First-principles data

Within PBEsol, trigonal Ge2SbAuTe5 (space group P3m1) (-2% (0001) biaxial strain) is found to have an electronic density of states near the Fermi level (within about 0.2 eV) of 0.614 states/eV per atom.